Calculated properties

Crystal, Symmetry, Case, Method, Remark, Result
AuPdCa2 (110) surface, Fm-3m, d_slab = 5.0 Å, HISS+SOC, doubtful, density of states within about 0.2 eV of the Fermi level 0.416 states/eV per atom
SnRh4Sc5, P4/mmm, "neutral antisite Rh on the Sc sublattice (Rh_{Sc}) (site 3 of 3), 40-atom supercell", r²SCAN+rVV10, -, density of states within about 0.4 eV of the Fermi level 0.424 states/eV per atom
Ru4ScZr5Mg2, I4/mmm, -, rMS-RPBEl, -, calculated band gap 0.00 eV
In2PdCa (001) surface, Cmcm, d_slab = 15.5 Å, r²SCAN, -, work function 4.14 eV
In3Ag3Ni4, P-3m1, "Pb replacing In (Pb_{In}) (11-fold site), substitution level 1/9", SCAN+rVV10, doubtful: it includes the strain energy of another functional's geometry, substitution energy 0.40 eV
RhCoPt2, R-3m, "(11-20) surface, 4.0 Å film", r²SCAN, doubtful, surface energy 2.17 J/m²
Zn2Mg (001) surface, C2/c, d_slab = 4.8 Å, r²SCAN, -, work function 3.96 eV
Cu2HgSiSe4, Pmn21, "Ge substituting for Si, 1 in 4", HSE, doubtful: it includes the strain energy of another functional's geometry, substitution energy 0.52 eV
SnIn (001) surface, Pmmn, d_slab = 13.4 Å, DFT-LDA, doubtful, work function 4.34 eV
B4PAs2Sb (11-20) surface, R3m, d_slab = 3.4 Å, r²SCAN, -, surface energy 0.98 J/m²
Zr2MnIn2S6, C2/m, -, r²SCAN+rVV10, not the ground state; doubtful, mean electron effective mass 0.65 electron masses
CaPbO3 (calcium metaplumbate), Pnma, -, HSE, -, calculated smallest direct gap 1.763 eV